optB88-vdW//r2SCAN+rVV10 gives the reaction O-H* + Hf(MeCp)2Me(OMe) → O-Hf(MeCp)2(OMe)* + CH4 (Hf(MeCp)2Me(OMe) = methoxo(methyl)bis(methylcyclopentadienyl)hafnium) at a full inhibitor layer of (dimethylamino)trimethylsilane (bound by SiMe3(NMe2) + H* → SiC3H9* + C2H7N; 2.8 per nm²), less one molecule per cell, on amorphous SiO2 with 4.1 OH per nm² (1.45 nm² cell) (remark: not checked against measurements; one patch of a glass that a learned potential made; the slab has a lower form) a ΔE_TS (vs. separated reactants) of 0.18 eV, a reaction barrier from the adsorbed state of 1.44 eV, a change in transition-state energy on inhibition, inhibited minus uninhibited, most favourable site on each surface of 1.24 eV, a reaction energy from the separated reactants to the adsorbed products of -2.08 eV and a reaction energy including product desorption, relative to the separated reactants of -1.89 eV.